{"compound": "Mg5Ga3", "space_group": "I4/mcm", "method": "r2SCAN, from the optical spectrum", "Drude plasma energy ħω_p [eV]": 5.52}
{"compound": "S4 Sn1 Sr3", "space_group": "Pm3̄m", "method": "DFT (r2SCAN)", "rigidity modulus [GPa]": 32, "Young's modulus of elasticity [GPa]": 81}
{"compound": "ScNi4As2", "space_group": "P42/mnm", "method": "DFT (r2SCAN)", "V/N [Å^3/atom]": 13}
{"compound": "C6 Na1", "space_group": "Immm", "method": "DFT (r2SCAN)", "ρ [g/cm3]": 2.14, "decomposition energy (negative if stable) [meV/atom]": 29, "E_coh [eV/atom]": 6.65, "DOS at EF [per eV per atom]": 0.24}
{"compound": "Ni3P-type Ta₃Ge", "system": "(110) facet", "method": "DFT (r2SCAN)", "surface energy [J/m^2]": 2.2}
{"compound": "In1 Nb6 Sb1", "space_group": "Pm3̄", "method": "DFT (r2SCAN)", "V/N [Å^3/atom]": 19}
{"compound": "Ga2 Hf1 N4 Zn1", "space_group": "Pmn2₁", "method": "DD-RSH-CAM with spin-orbit coupling", "calculated energy gap [eV]": 3.8}
{"compound": "La1 Mg1 Sb2", "space_group": "Pbcm", "method": "optB86b-vdW", "decomposition energy (negative if stable) [meV/atom]": 13, "DOS at EF [per eV per atom]": 0.19}